Computed values

r2SCAN meta-GGA run on Au10Ca4In3 (Cmce, #64) finished: R at λ = 450 nm = 65 %, R at λ = 550 nm = 72 %, R at λ = 633 nm = 75 %, R at λ = 650 nm = 75 %
r2SCAN meta-GGA run on BPt2 (Fddd, #70) finished: R at λ = 450 nm = 48 %, R at λ = 550 nm = 57 %, R at λ = 633 nm = 61 %, R at λ = 650 nm = 62 %
r2SCAN meta-GGA run on CaPt2Al2 (P4/nmm) finished: R at λ = 450 nm = 58 %, R at λ = 550 nm = 68 %, R at λ = 633 nm = 72 %, R at λ = 650 nm = 71 %
r2SCAN meta-GGA run on AlNi4Y (F-43m, #216) finished: R at λ = 450 nm = 47 %, R at λ = 550 nm = 47 %, R at λ = 633 nm = 60 %, R at λ = 650 nm = 62 %
r²SCAN+rVV10 run on InSeSn (I4/mmm, #139) finished: R at λ = 450 nm = 52 %, R at λ = 550 nm = 61 %, R at λ = 633 nm = 59 %, R at λ = 650 nm = 58 %
r²SCAN+rVV10 run on AgCaSb (P63/mmc, #194) finished: R at λ = 450 nm = 58 %, R at λ = 550 nm = 55 %, R at λ = 633 nm = 49 %, R at λ = 650 nm = 48 %
r²SCAN+rVV10 run on AgBa2Bi4Pt3 (P-4m2, #115) finished: R at λ = 450 nm = 45 %, R at λ = 550 nm = 41 %, R at λ = 633 nm = 42 %, R at λ = 650 nm = 44 %
r2SCAN meta-GGA run on Ni5P2Sr (Immm, #71) finished: R at λ = 450 nm = 46 %, R at λ = 550 nm = 50 %, R at λ = 633 nm = 54 %, R at λ = 650 nm = 54 %
r2SCAN meta-GGA run on Ga2PtSc4Zn (R-3m, #166) finished: R at λ = 450 nm = 46 %, R at λ = 550 nm = 47 %, R at λ = 633 nm = 49 %, R at λ = 650 nm = 49 %
r2SCAN meta-GGA run on Ir3Zr (P63/mmc, #194) finished: R at λ = 450 nm = 54 %, R at λ = 550 nm = 54 %, R at λ = 633 nm = 55 %, R at λ = 650 nm = 54 %
r2SCAN meta-GGA run on LiRhCu6 (P-6m2) finished: R at λ = 450 nm = 61 %, R at λ = 550 nm = 63 %, R at λ = 633 nm = 63 %, R at λ = 650 nm = 63 %
r2SCAN meta-GGA run on AgAuBi (P4/nmm, #129) finished: R at λ = 450 nm = 70 %, R at λ = 550 nm = 71 %, R at λ = 633 nm = 77 %, R at λ = 650 nm = 79 %
r2SCAN meta-GGA run on Ir2TaW (P4/mmm, #123) finished: R at λ = 450 nm = 54 %, R at λ = 550 nm = 53 %, R at λ = 633 nm = 49 %, R at λ = 650 nm = 48 %
r2SCAN meta-GGA run on AgPd3Sn4Sr2 (P-4m2, #115) finished: R at λ = 450 nm = 44 %, R at λ = 550 nm = 64 %, R at λ = 633 nm = 70 %, R at λ = 650 nm = 71 %
r²SCAN+rVV10 run on La8AsTe4S3 (R-3m) finished: R at λ = 450 nm = 22 %, R at λ = 550 nm = 16 %, R at λ = 633 nm = 17 %, R at λ = 650 nm = 22 %
r2SCAN meta-GGA run on Fe5RuTi6 (Immm, #71) finished: R at λ = 450 nm = 61 %, R at λ = 550 nm = 59 %, R at λ = 633 nm = 59 %, R at λ = 650 nm = 58 %
r²SCAN+rVV10 run on CSr (C2/m, #12) finished: R at λ = 450 nm = 10 %, R at λ = 550 nm = 44 %, R at λ = 633 nm = 59 %, R at λ = 650 nm = 60 %
r2SCAN meta-GGA run on Pt4B (Ccce) finished: R at λ = 450 nm = 50 %, R at λ = 550 nm = 60 %, R at λ = 633 nm = 62 %, R at λ = 650 nm = 62 %
r2SCAN meta-GGA run on La2B3Br (P-6m2) finished: R at λ = 450 nm = 41 %, R at λ = 550 nm = 38 %, R at λ = 633 nm = 41 %, R at λ = 650 nm = 40 %
r2SCAN meta-GGA run on Pd3Rh3Ta2 (Pmmm, #47) finished: R at λ = 450 nm = 61 %, R at λ = 550 nm = 60 %, R at λ = 633 nm = 62 %, R at λ = 650 nm = 61 %
r2SCAN meta-GGA run on PdScZn (Cmcm, #63) finished: R at λ = 450 nm = 41 %, R at λ = 550 nm = 47 %, R at λ = 633 nm = 58 %, R at λ = 650 nm = 60 %
r2SCAN meta-GGA run on CoCrN2 (I-42d, #122) finished: R at λ = 450 nm = 42 %, R at λ = 550 nm = 43 %, R at λ = 633 nm = 41 %, R at λ = 650 nm = 41 %
r²SCAN+rVV10 run on AsSb2Y3 (P-3m1, #164) finished: R at λ = 450 nm = 38 %, R at λ = 550 nm = 39 %, R at λ = 633 nm = 39 %, R at λ = 650 nm = 38 %
r2SCAN meta-GGA run on Fe5Ga2Zn (I4/mmm, #139) finished: R at λ = 450 nm = 53 %, R at λ = 550 nm = 57 %, R at λ = 633 nm = 59 %, R at λ = 650 nm = 59 %
r²SCAN+rVV10 run on CoSiSr (P4/nmm, #129) finished: R at λ = 450 nm = 30 %, R at λ = 550 nm = 41 %, R at λ = 633 nm = 46 %, R at λ = 650 nm = 48 %
r2SCAN meta-GGA run on Mn2Nb (Fd-3m, #227) finished: R at λ = 450 nm = 54 %, R at λ = 550 nm = 57 %, R at λ = 633 nm = 59 %, R at λ = 650 nm = 60 %
r2SCAN meta-GGA run on BaRhPd2Ga4 (R-3m) finished: R at λ = 450 nm = 32 %, R at λ = 550 nm = 51 %, R at λ = 633 nm = 59 %, R at λ = 650 nm = 59 %
r2SCAN meta-GGA run on CoNi (R-3m) finished: R at λ = 450 nm = 64 %, R at λ = 550 nm = 64 %, R at λ = 633 nm = 67 %, R at λ = 650 nm = 68 %
r2SCAN meta-GGA run on InRh5Sc4 (P4/mmm, #123) finished: R at λ = 450 nm = 32 %, R at λ = 550 nm = 43 %, R at λ = 633 nm = 54 %, R at λ = 650 nm = 55 %
r2SCAN meta-GGA run on SrCuGe (Imm2) finished: R at λ = 450 nm = 50 %, R at λ = 550 nm = 47 %, R at λ = 633 nm = 47 %, R at λ = 650 nm = 48 %
r2SCAN meta-GGA run on Nb2Ni2Zn (P4/mbm, #127) finished: R at λ = 450 nm = 60 %, R at λ = 550 nm = 57 %, R at λ = 633 nm = 58 %, R at λ = 650 nm = 57 %
r2SCAN meta-GGA run on AgOSc3 (Pm-3m, #221) finished: R at λ = 450 nm = 39 %, R at λ = 550 nm = 50 %, R at λ = 633 nm = 43 %, R at λ = 650 nm = 41 %